Calculated properties

| Compound | Case | Theory | Remark | Result |
|---|---|---|---|---|
| the gas-phase oxidative addition TaHCp2 + PH3 → TaH2(PH2)Cp2 | - | ωB97M-V on a saddle from the learned potential OrbMol-v2 | not checked against measurements; DFT didn't confirm this saddle; strong spin-orbit coupling is left out | electronic energy of the transition state with respect to the separated reactants, triplet pathway 165.9 kJ mol⁻¹ |
| gas-phase ligand exchange Pt(CH3)3Cp + Si2H6 → PtH(CH3)2Cp + CH3SiH2SiH3 | - | PW6B95-D3(BJ) on a saddle from the learned potential OrbMol-v2 | not checked against measurements; DFT didn't confirm this saddle | Eel(TS) − ΣE_el(isolated reactants) for the singlet path 148.0 kJ mol⁻¹ |
| the gas-phase abstraction Rh(MeCp)(chd) + OH → Rh(cyclo[C(CH2)CHCHCHCH])(chd) + H2O | chd: 1,3-cyclohexadiene | r2SCAN-D4 on a saddle from the learned potential OrbMol-v2 | not checked against measurements; DFT didn't confirm this saddle | relative electronic energy of the doublet TS (separated reactants = 0) -24.1 kJ mol⁻¹ |
| the gas-phase oxidative addition CoCl2 + Si2H6 → Co(SiH3)2Cl2 | - | ωB97M-V on a saddle from the learned potential OrbMol-v2 | not checked against measurements; DFT didn't confirm this saddle | transition-state electronic energy relative to the separated reactants (doublet path, step 2 of 2) 57.2 kJ/mol |
| the gas-phase abstraction Al(C2H5)3 + Cl → Al(CH3CH)(C2H5)2 + HCl | - | PBE0-D3(BJ) on a saddle from the learned potential OrbMol-v2 | not checked against measurements; DFT didn't confirm this saddle | relative electronic energy of the doublet TS (separated reactants = 0) -78.0 kJ mol⁻¹ |
| the gas-phase abstraction ScBr3 + SiCl3 → ScBr2 + SiBrCl3 | - | PBE0-D3(BJ) on a saddle from the learned potential OrbMol-v2 | not checked against measurements; DFT didn't confirm this saddle | relative electronic energy of the doublet TS (separated reactants = 0) -46.4 kJ mol⁻¹ |
| insertion reaction IrH(PF3)4 + SiH2 → Ir(SiH3)(PF3)4 in the gas phase | - | ωB97M-V on a saddle from the learned potential OrbMol-v2 | not checked against measurements; DFT didn't confirm this saddle | Eel(TS) − ΣE_el(isolated reactants) for the singlet path 48.4 kJ mol⁻¹ |
| insertion reaction RuCl4 + SiF2 → Ru(SiClF2)Cl3 in the gas phase | - | ωB97M-V on a saddle from the learned potential OrbMol-v2 | not checked against measurements; DFT didn't confirm this saddle; a ground state's spin is unsure | Eel(TS) − ΣE_el(isolated reactants) for the singlet path -9.7 kJ mol⁻¹ |
| the gas-phase reaction HfCp2Cl2 + Si(NH2)4 → Hf(NHSi(NH2)3)Cp2Cl + HCl | second reactant: a molecular model of an amino group; surface modeled: silicon nitride | PW6B95-D3(BJ) on a saddle from the learned potential OrbMol-v2 | not checked against measurements; DFT didn't confirm this saddle | Eel(TS) − ΣE_el(isolated reactants) for the singlet path 43.4 kJ mol⁻¹ |
| F + SiH(CH3)3 → HF + Si(CH3)3 (abstraction, gas phase) | - | r2SCAN-D4 on a saddle from the learned potential OrbMol-v2 | not checked against measurements; DFT didn't confirm this saddle | relative electronic energy of the doublet TS (separated reactants = 0) -14.8 kJ mol⁻¹ |
| gas-phase oxidative addition NbHCp2 + Si2H6 → NbH(SiH3)2Cp2 | - | ωB97M-V on a saddle from the learned potential OrbMol-v2 | not checked against measurements; DFT didn't confirm this saddle | electronic energy of the transition state with respect to the separated reactants, triplet pathway 91.0 kJ mol⁻¹ |
| gas-phase formation of Al(C2H5)2(CH3) and Zn(C2H5)(CH3) from Al(C2H5)(CH3)2 and Zn(C2H5)2 via ligand exchange | - | PBE0-D3(BJ) on a saddle from the learned potential OrbMol-v2 | not checked against measurements; DFT didn't confirm this saddle | Eel(TS) − ΣE_el(isolated reactants) for the singlet path -62.0 kJ mol⁻¹ |
| the gas-phase oxidative addition Ir(EtCp)(CO) + CH4 → IrH(EtCp)(CH3)(CO) | - | r2SCAN-D4 on a saddle from the learned potential OrbMol-v2 | not checked against measurements; DFT didn't confirm this saddle; strong spin-orbit coupling is left out | TS electronic energy relative to the isolated reactants (singlet surface, step 2 of 2) -55.2 kJ mol⁻¹ |
| the gas-phase protolysis Pt(OH)Cl(CO)2 + H2O → Pt(OH)2(CO)2 + HCl | - | ωB97M-V on a saddle from the learned potential OrbMol-v2 | not checked against measurements; DFT didn't confirm this saddle | TS electronic energy relative to the isolated reactants (singlet surface, step 1 of 2) 58.2 kJ mol⁻¹; TS electronic energy relative to the isolated reactants (singlet surface, step 2 of 2) 55.1 kJ mol⁻¹ |
| the gas-phase oxidative addition NiCl2 + SiHCl3 → NiH(SiCl3)Cl2 | - | ωB97M-V on a saddle from the learned potential OrbMol-v2 | not checked against measurements; DFT didn't confirm this saddle; a far lower saddle may exist | transition-state electronic energy relative to the separated reactants (quintet path, step 1 of 2) 489.4 kJ/mol; transition-state electronic energy relative to the separated reactants (quintet path, step 2 of 2) 439.9 kJ/mol |